DFT results

r2SCAN+rVV10 predicts that a surface Si atom (bonded to 3 O, and to O of the adsorbate; 0.5 Å below the adsorbate-free surface's top heavy atom) beside reacted atomic O (turned into OH (with H from the slab, on Si)) on α-cristobalite SiO2(101) with 4.9 Si-H per nm² (coverage 0.61 per nm²) (remark: other products may be lower) has a length of the shortest silicon–oxygen bond of 1.61 Å, a longest Si-O bond distance of 1.62 Å and a distance from surface Si to the bonded O atom of the adsorbate of 1.62 Å.